N12 predicts that As substituting for Co in L10 CoPt (P4/mmm) (1 in 16) (remark: doubtful: it includes the strain energy of another functional's geometry) has a substitution energy of -0.13 eV.

LDA+SOC gives the (110) surface of Cs2NaScH6 (Fm-3m) (9.4 Å film) an ionization potential of 5.05 eV.

DFT (r2SCAN) predicts that As replacing Ir in L12 TiIr<sub>3</sub> (1 out of 24) has a density of states within about 0.4 eV of the Fermi level of 0.568 states/eV per atom.

v2-sregTM predicts that H replacing O (next to 1 Sn and 2 Ti) in Sn<sub>2</sub>TiO<sub>4</sub> (#135) (1 out of 16) has a net spin moment of the cell of 1.002 μB and a largest spin moment on one atom of 0.422 μB.

DFT (r2SCAN) gives the (001) surface of Ti8C2N (C2/m) (9.0 Å film) a mean distance to the nearest neighbour of 2.066 Å, a distance between the film's outermost nuclei of 7.062 Å and a shortest distance between two atoms of 2.025 Å.

DFT-PBEsol predicts that a neutral Sn vacancy (next to 1 Ni, 4 Pd and 4 Sn) in Pd3NiSn6 (P21/c) (40-atom cell) has a density of states within about 0.4 eV of the Fermi level of 0.446 states/eV per atom.

hybrid DFT (HSE06) predicts that BaEu3H4Cl4 (I4mm) has a mean electron mass of 0.54 electron masses.

r2SCAN+rVV10 predicts that a neutral Ni-on-Pt antisite in La<sub>3</sub>Pt<sub>2</sub>NiIn<sub>3</sub> (#157) (27-atom simulation cell) has a density of states within about 0.4 eV of the Fermi level of 0.650 states/eV per atom.

hybrid DFT (HSE06) predicts that a (101) slab of CoNi<sub>4</sub> (#87) (film 8.8 angstroms in thickness) has a density of states within about 0.2 eV of the Fermi level of 0.189 states/eV per atom, a spin polarisation near the Fermi level of 12.42 % and a largest spin moment on one atom of 2.241 μB.

DFT (r2SCAN) predicts that Nb replacing Te in K<sub>2</sub>TeS<sub>3</sub> (#14) (1 out of 4) has a substitution energy of -2.85 eV.

MACE-MPA-0 (machine-learned potential) predicts that N replacing C (site 2 of 3) in Zr<sub>4</sub>Ta<sub>2</sub>C<sub>5</sub> (#12) (1 out of 15) has a substitution energy of -1.42 eV.

DD-RSH-CAM gives epsilon-MoO<sub>3</sub> a calculated band gap of 3.98 eV. In the lab, MoO3 (Pnma) shows a band gap of 2.9 eV (direct).

SCAN gives Ga<sub>9</sub>TeSe<sub>5</sub>S<sub>3</sub> (#157) (pair in the close arrangement) a calculated widest gap near the Fermi level of 1.123 eV and a calculated gap between filled and empty levels of 1.123 eV.

DFT (r2SCAN) gives Cl substituting for S in SrS2 (C2/c) (1 in 16) (remark: doubtful) a net spin moment of the cell of 0.333 μB and a largest spin moment on one atom of 0.115 μB.

DFT (r2SCAN) predicts that CaAg<sub>2</sub>Se<sub>2</sub> (#164) has a mean electron mass of 0.14 electron masses.

rVV10 gives neutral interstitial Cu in MnGeCl<sub>4</sub> (#12) (36-atom simulation cell) a net spin moment of the cell of 29 μB and a largest spin moment on one atom of 4.403 μB.

DFT (LDA) predicts that a (100) slab of HfZrAg (#107) (film 8.0 angstroms in thickness) (remark: doubtful: it includes the strain energy of another functional's geometry) has a surface energy of 2.10 J/m².

HSEsol gives a two-dimensional (2D) nanosheet of GdSI (#59) (1L) a calculated band gap of 3.42 eV.

vdW-DF3-opt1 predicts that a (100) slab of Na<sub>2</sub>TlNbO<sub>4</sub> (#121) (film 14.7 angstroms in thickness) has an ionization potential of 6.35 eV.

DD-r2SCANH gives a neutral Cd interstitial in CdZn<sub>4</sub>S<sub>5</sub> (#8) (30-atom simulation cell) a calculated gap between filled and empty levels of 1.859 eV.

vdW-DF3-opt1 predicts that a (100) slab of CaRhSb<sub>2</sub> (#129) (film 6.5 angstroms in thickness) (remark: doubtful) has a density of states within about 0.2 eV of the Fermi level of 0.773 states/eV per atom.

DFT-PBEsol gives Fe replacing Mn in MnRhCoGa (#216) (1 out of 8) a density of states within about 0.4 eV of the Fermi level of 0.571 states/eV per atom, a spin polarisation near the Fermi level of 60.12 %, a net spin moment of the cell of 33.64 μB and a largest spin moment on one atom of 3.100 μB.

PET-OMAD-S (machine-learned potential) predicts that a neutral vacant Zr site (site 4 of 4) in Zr<sub>5</sub>Ti<sub>3</sub>N<sub>8</sub> (#35) (32-site supercell, all Δμ = 0 relative to the elemental phases) has a defect formation energy of 3.41 eV.

rVV10 predicts that Ge3S2Se (P21/m) has an energy of formation of -0.34 eV per atom.